DFT results

PBE+D3(BJ) gives MoSeTe in P21/m, no. 11 (under biaxial strain of +1.6% in the (001) plane) a volume of 22.5 Å³/atom.